(010) orthorhombic copper dialuminide surface (#65), 5.8 Å thick film by EAM (force field) -> surface energy 1.30 J/m2
magnesium oxide, (001) film, thickness ≈ 8 Å, Cd substituted for the outermost Mg by HSE06@PBE -> electron affinity 2.42 eV
Cd5S3Se2 (R3m), neutral Se vacancy (site 1 of 2), 30-atom cell by PBEsol -> mean outward shift of the defect site's first shell of neighbours -0.453 Å, largest shift of a host atom 0.517 Å
B2 CoFe by PBE -> density of states within about 0.2 eV of the Fermi level 0.689 states/eV per atom, mean Fermi velocity 3.572 10⁵ m/s, spin polarisation near the Fermi level -57.22 %, largest spin moment on one atom 2.805 μB [measured: ordered moment 2.9 μB (for Fe, ordered alloy, neutron diffraction and magnetometer)]
orthorhombic AlIn₂N₃ (#36), neutral vacant Al site, 24-atom host supercell by PBE (remark: doubtful: the moment doesn't fit the electron count, so bands are partly filled on this k-mesh) -> net spin moment of the cell 2.887 μB, largest spin moment on one atom 0.468 μB
trigonal CGe₃ (#156) by PBEsol -> lattice constant a 3.611 Å, lattice constant c 12.11 Å
tetragonal ordered LiAl₀.₅Ga₀.₅I₄ (#121) by PBE+D3(BJ) -> highest zone-centre vibration of the computed cell 318.8 cm⁻¹
CePd2Ga2 (P4/nmm), (100) surface, 4.2 Å film by PBEsol -> surface energy 1.28 J/m2
zinc-blende ZnS (F-43m) by HSE06 -> calculated widest gap near the Fermi level 3.386 eV, calculated gap between filled and empty levels 3.386 eV [measured: band gap 3.7 eV (sphalerite, 0 K)]
(11-20) rhombohedral ordered Sn₀.₅Ge₀.₂₅Si₀.₂₅ surface (#160), 8.4-Å-thick slab passivated with hydrogen by LDA -> electron affinity 3.94 eV
(10-10) trigonal Au₃CuSn₄ surface (#164), 3.7 Å thick film by MACE-MPA-0 (machine-learned potential) -> surface energy 0.43 J/m2
monoclinic MoS₂TaTe₂ (#8), sheet, layer count 2 by LDA -> density of states within about 0.2 eV of the Fermi level 0.727 states/eV per atom
(11-20) hexagonal CoCu surface (#187), 3.7 Å thick film by r2SCAN -> density of states within about 0.2 eV of the Fermi level 0.517 states/eV per atom, spin polarisation near the Fermi level -40.35 %, largest spin moment on one atom 2.011 μB
(111) cubic Au₃Cu surface (#221), 11.5 Å thick film by LDA -> work function 5.51 eV
(100) orthorhombic ClKO₃ surface (#62), 13.8 Å thick film by PBE -> mean distance to the nearest neighbour 1.787 Å, distance between the film's outermost nuclei 12.09 Å, shortest distance between two atoms 1.506 Å
(110) cubic gallium phosphide surface, 9.6 Å thick film by PBE+D3 -> ionization potential 5.31 eV [measured: ionisation energy 5.98 eV (single crystal, (110) face, 1x1 surface)]
trigonal Al₆CoRu₃ (#156), neutral native Co interstitial, 30-atom host supercell by PBEsol -> largest shift of a host atom 0.037 Å
orthorhombic ordered WS₀.₅Se₁.₅ (#26), sheet, layer count 2 by optB88-vdW (remark: doubtful) -> ionization potential 5.51 eV
hexagonal B₈Nb₃Zr (#191) by PBE -> volume 9.5 Å³/atom
(11-20) trigonal AsGa₂InSb₂ surface (#156), 4.4 Å thick film by PBE -> electron affinity 3.82 eV
(100) monoclinic Co₅Ru surface (#12), 12.2 Å thick film by PBEsol -> mean distance to the nearest neighbour 2.433 Å, distance between the film's outermost nuclei 10.18 Å, shortest distance between two atoms 2.399 Å
orthorhombic MgTe₃Zn₂ (#25), neutral native Zn interstitial, 24-atom host supercell, chemical potentials taken from the elemental phases by PBEsol (remark: doubtful: it includes the strain energy of another functional's geometry) -> formation energy 1.48 eV
cubic Se₇Te (#221) by PET-OMAD-S (machine-learned potential) -> shear modulus (Hill average) 15.55 GPa, Young's modulus (Hill average) 43.52 GPa, elastic constant C11 118.9 GPa, elastic constant C12 48.63 GPa, elastic constant C44 8.36 GPa, highest zone-centre vibration of the computed cell 193.0 cm⁻¹
(100) tetragonal AsBeLi surface (#129), 7.5 Å thick film by SCAN -> ionization potential 4.33 eV
rhombohedral BaO₆PbTi₂ (#160) by PBEsol0 -> calculated band gap 4.57 eV
orthorhombic CTaTi (#74), Sc at the Ti position, 1 out of 8 by r2SCAN -> substitution energy 0.38 eV
α-quartz SiO2 (P3121), (0001) surface, 9.2 Å film by optB88-vdW -> ionization potential 8.62 eV [measured: SiO2 (amorphous): ionisation energy 9.4 eV]
fcc iridium (#225) by LDA -> density of states within about 0.2 eV of the Fermi level 0.891 states/eV per atom, mean Fermi velocity 8.138 10⁵ m/s
diamond cubic Si (Fd-3m) by PBE -> calculated band gap 0.61 eV [measured: band gap 1.1 eV (crystalline)]
HfZr2N3 (P-3m1) by MS2 (remark: doubtful: it includes the strain energy of another functional's geometry) -> formation energy -1.87 eV/atom
trigonal ordered Mg₀.₅Cd₀.₅S₀.₅Se₀.₅ (#156), neutral vacant Mg site, 36-atom host supercell by PBEsol -> net spin moment of the cell 1.981 μB, largest spin moment on one atom 0.227 μB
(10-10) trigonal C₃Hf₂Ti surface (#164), 5.5 Å thick film by r2SCAN -> work function 3.77 eV